{"formula": "amorphous InGaZnO4", "case": "Ga atom (bonded to 4 O; 1.70 Å from the defect) at an O vacancy (charge 0; the missing O was bonded to 2 Ga and 1 Zn; nearest metals Ga at 1.6 Å, Zn at 1.6 Å, Ga at 1.7 Å, Zn at 3.1 Å and In at 3.3 Å)", "xc": "DFT-r2SCAN", "remark": "such values missed their lab check; a learned potential made the glass; the sign means little, as η is near 1", "⁷¹Ga quadrupolar coupling constant C_Q [MHz]": -17.1, "EFG asymmetry parameter η": 0.98}